Calculated properties

Ba2AgO4 (I4/mmm); r2SCANh; total magnetic moment per atom: 0.00 Bohr magnetons per atom
YMgAlB6 (Pmma), (211) surface; r2SCAN meta-GGA; surface energy γ: 2.07 J/m^2
Hg3CdGa2S2Cl6(001) slab (P-1); r2SCAN meta-GGA; surface energy γ: 0.21 J/m^2
LaInSn3Se5 (R3m); r2SCAN meta-GGA; mass per unit volume: 5.63 g/cm³; energy above the convex hull of competing phases: 98 meV/atom; E_coh: 3.72 eV per atom
Pd2Cu3 (P4/m); r2SCAN meta-GGA; G: 52 GPa; Young's modulus: 142 GPa
CoMn4N5(001) slab (I4/m); r2SCAN meta-GGA; electron work function: 3.96 eV
In3SiS4 (I-43m); G₀W₀@r2SCAN; G0W0/r2SCAN relative band narrowing at EF: -1 %; G0W0 occupied bandwidth (r2SCAN starting point): 6.57 eV; Fermi-level renormalisation factor Z from single-shot GW on r²SCAN: 0.66
MgCu2-type YNi2; r2SCAN meta-GGA; majority-minus-minority spin polarisation of the current: 0.00 %; minimum directional plasma frequency: 2.97 eV; intraband plasma frequency maximised over crystal directions: 2.97 eV; ρ × λ: 22.4 10⁻¹⁶ Ω m²; best-axis ρλ product: 22.4 10⁻¹⁶ Ω m²; ρ0λ along the worst transport axis: 22.4 10⁻¹⁶ Ω m²
Ba2CuTeO6 (I4/mmm); r2SCAN+U; formation energy from the elements: -2.09 eV per atom
KNbTe2 (P63/mmc), (10-14) surface; r2SCAN meta-GGA; surface energy γ: 0.36 J/m^2
LaYNb2O2N4 (Pmc21); HSE06 hybrid DFT; total magnetic moment per atom: 0.00 Bohr magnetons per atom
CdGe8Se2 (P-3m1); r2SCAN+rVV10; mass per unit volume: 5.47 g/cm³; energy above the convex hull of competing phases: 20 meV/atom; E_coh: 3.72 eV per atom